Simulation summary

rSCAN predicts that zinc-blende SiGe (F-43m) has a compression modulus of 85 GPa. MACE-MPA-0+D3(BJ) (machine-learned potential) predicts that Al<sub>6</sub>As<sub>3</sub>Sb<sub>2</sub>P (Cm) has a compression modulus of 79 GPa. MACE-MPA-0 (machine-learned potential) predicts that FeNi<sub>2</sub> intermetallic (I4/mmm) has a compression modulus of 187 GPa. MACE-MPA-0 (machine-learned potential) gives SnPb<sub>3</sub>Si<sub>4</sub>C<sub>5</sub>Ge<sub>3</sub> (Pm) a compression modulus of 73 GPa. PET-OMat-S (machine-learned potential) gives InAlAsSb (Pmm2) a compression modulus of 49 GPa. DFT (LDA) gives ordered HgTe<sub>0.75</sub>S<sub>0.25</sub> (P-43m) a compression modulus of 50 GPa. Experiment gives GaP (F-43m) a bulk modulus of 88 GPa (zincblende). DFT-PBEsol gives gallium phosphide (GaP) (remark: doubtful) a compression modulus of 85 GPa. DFT-PBEsol gives SnGeSi<sub>10</sub> (Pm) a compression modulus of 85 GPa.